crystal; symmetry; case; theory; remark; result
Sr-doped rock-salt CaO (8 Sr replacing Ca in 16 formula units); -; one quasirandom arrangement, vanishing stress tensor, sp. gr. P1, pseudocubic directions labeled so that a ≤ b ≤ c; r2SCAN+rVV10; not checked against measurements; "lattice constant a 4.969 Å; lattice constant b 4.970 Å; lattice constant c 4.970 Å; volume per formula unit 30.68 Å³; largest deviation of a cell angle from 90° 0.1 degrees"
amorphous In-Ga-Zn oxide (In:Ga:Zn = 1:4:1); -; O atom (bonded to 2 In, 1 Ga and 1 Zn at 1.93 to 2.36 Å), defect-free, quenched sample 3; r2SCAN with semicore states; "such values missed their lab check; a learned potential made the glass"; quadrupole coupling C_Q of ¹⁷O 4.05 MHz
bare (0001)-oriented cobalt surface; -; "surface Co atom (bonded to 9 Co, and to Cl and W of the adsorbate; 0.1 Å above the adsorbate-free surface's top heavy atom; one of 4 alike) beside reacted WCl6 (split into Cl4W (on Co) and 2 × Cl (on Co)), areal coverage of 1.19 per square nanometer"; PBEsol ΔSCF on r2SCAN+rVV10 geometries; "its lab check passed, but had no case like this; other products may be lower; about the mean of a spin-split line"; core-level Co 2p3/2 binding-energy shift (relative to the substrate's own line) -0.21 eV
the gas-phase dissociative electron attachment e⁻ + Al(MeCp)Me2 → AlMe2 + MeCp⁻; -; -; CCSD(T)//ωB97X-D3(BJ); not checked against measurements; thermochemical threshold energy at 0 K 1.73 eV
monoclinic ZrO2; #14; interstitial sulfur (S_i) diffusion, path: the lowest for long-range travel within one plane, charge +2; r2SCAN; "a rival form or path lies close; not checked against measurements"; "migration barrier at a hydrostatic volume change of -1.5% 2.587 eV; migration barrier at a hydrostatic volume change of +1.5% 2.225 eV; migration barrier at +2% biaxial strain in the (001) plane 2.283 eV; migration barrier at -1% strain under uniaxial stress along [100] 2.387 eV; migration barrier at +1% strain under uniaxial stress along [100] 2.460 eV"
tetragonal TiAl; #123; isolated [110] nanowire with a diameter of 1.71 nm, made, Miller indices of the 4-atom cell, 40 atoms per periodic unit, composition Al20Ti20; RPBE on rescaled r2SCAN geometries; not checked against measurements; "excess energy over the bulk crystal (0 K) 0.433 eV/atom; excess energy per nominal surface area (0 K) 1.80 J/m²"
a parallel bilayer of H-WTe2 on GaS sliding from AbbA BcB to AbbA CaC stacking; -; sites lettered from the bottom, anions in capitals, strained to a common lattice; rev-vdW-DF2; "not checked against measurements; sensitive to the choice of valence shells"; "interlayer binding energy (in AbbA CaC stacking) 19.15 meV/Å²; sliding barrier (out of AbbA CaC stacking) 23.31 meV per unit cell; sliding barrier per area (out of AbbA CaC stacking) 2.118 meV/Å²; sliding barrier (out of AbbA BcB stacking) 8.52 meV per unit cell; peak interlayer shear stress (out of AbbA CaC stacking) 468 MPa"
the product complex of the gas-phase ligand exchange WBr5 + GeH4 → WHBr4 + GeH3Br; -; doublet; ωB97M-V//ωB97X-D3(BJ); "not checked against measurements; strong spin-orbit coupling is left out"; enthalpy at 298 K relative to the separated reactants -28.4 kJ/mol
reaction of SiH(CH3)3 with CH3CH2OH to form SiH(CH3)2(OCH2CH3) and CH4 in the gas phase; -; -; ωB97M-V//ωB97X-D3(BJ); this method missed its lab check on activation energies; activation enthalpy at 298 K (from separated reactants, singlet path) 170.3 kJ/mol
COOH adsorbed on F-precovered Rh(111) with 9.9 F atoms per nm²; -; in-plane cell area 1.01 nm²; RPBE//rev-vdW-DF2; the same calculation in rev-vdW-DF2 missed its lab check on clean surfaces; "formation energy (against H2O(g), CH4(g) and H2(g)) 2.27 eV; change in adsorption energy from the clean surface (positive if weaker) 0.27 eV"
the reaction AlH(CH3)2* → AlH(CH3)* + CH3* on Al-terminated θ-CuAl2(001) precovered with 3.8 (Cp) per nm²; -; 1.83 nm² cell; optB88-vdW//rev-vdW-DF2; "this method puts whole depositions too far uphill; the surface itself rearranges; an adsorbed state may be short-lived; the search may have missed a lower arrangement of the layer"; reaction energy (each species adsorbed separately) 1.08 eV
a-GaZnO (Ga:Zn = 5:1); -; "O atom (neighbours Ga at 1.84 Å (which has 4 O), Ga at 1.90 Å (5 O), Ga at 1.94 Å (4 O); 1.95 Å from the defect) at an O vacancy with one H 4.0 Å away (charge +1; as H on metal; the missing O was bonded to 3 Ga; the metals nearest to the vacant site are Ga at 1.7 Å, Ga at 2.1 Å, Ga at 2.4 Å, Ga at 3.0 Å and Ga at 3.4 Å)"; LAK ΔSCF on r2SCAN geometries; "not checked against measurements; a learned potential made the glass; includes a lasting rearrangement of the glass; without the cell's charged background, about 0.2 eV higher per unit of positive charge"; core-level O 1s binding-energy shift (relative to its element's mean in the defect-free film) 0.27 eV
a-InZnO (In:Zn = 1:3); -; "In atom (bonded to 5 O; 3.64 Å from the defect) at an O vacancy holding two H (charge 0; as two H on metals; the missing O was bonded to 4 Zn; nearest metals Zn at 1.7 Å, Zn at 2.0 Å, Zn at 2.5 Å, Zn at 3.1 Å and Zn at 3.4 Å)"; LAK on r2SCAN geometries; "such values missed their lab check, which had only other elements; a learned potential made the glass; includes a lasting rearrangement of the glass"; quadrupole coupling C_Q of ¹¹⁵In -114 MHz
N on Si's site near the interface of pseudomorphic Si0.75Ge0.25 on Si(001); -; 0.3 Å into the Si0.75Ge0.25 from interface 1, at a site bonded to 1 Ge + 3 Si; TASK; "one site in one model; one charge is only metastable; the same calculation in HSE06 missed its lab check"; transition level above valence band of Si0.75Ge0.25 (+1/0) -0.19 eV
amorphous In-Ga oxide (In:Ga = 2:1); -; "O atom (bonded to 4 In; 3.03 Å from the defect) at interstitial H (charge -1; as a hydroxyl; nearest metals Ga at 2.4 Å, In at 2.5 Å, In at 2.6 Å, In at 2.6 Å and In at 2.9 Å)"; r2SCAN; "not checked against measurements; a learned potential made the glass; it may ionize in a larger cell; metals trap two of the electrons, and in HSE06 such forms are almost never as stable as charge +1; without the cell's charged background, about 0.2 eV higher per unit of positive charge; with the core hole its sign may differ"; "initial-state O 1s binding-energy shift (relative to its element's mean in the defect-free film) -0.02 eV; initial-state O 1s binding-energy shift (relative to the same atom without the defect) -0.02 eV"
initially bare tetragonal SrTiO3(001), SrO-ended, after adsorbing 9.9 HF per nm²; -; removal of one surface atom as TiF4(g), 1.21 nm² cell; RPBE//r2SCAN+rVV10; "not checked against measurements; a rebuilt layer, which a real surface needn't reach; an upper bound"; removal energy (at the easiest site found, with any ligands taken from the surface) 3.57 eV